Computed values

TaC (tantalum carbide) in Fm-3m, Ru impurity, rich conditions defined by equilibrium with the elemental solids or by vacancy formation energies falling to zero, other intermetallic or compound phases disregarded / PBEsol on r2SCAN geometries (remark: the same calculation in r2SCAN missed its lab check) / Ta-rich equilibrium activation enthalpy of diffusion via V_Ta, with its most stable site as the zero of energy 7.96 eV / Q (V_C mechanism, equilibrium, Ta-rich, from the most stable site) 5.39 eV / Q (V_Ta mechanism, equilibrium, C-rich, from the most stable site) 7.53 eV / C-rich equilibrium activation enthalpy of diffusion via V_C, with its most stable site as the zero of energy 6.68 eV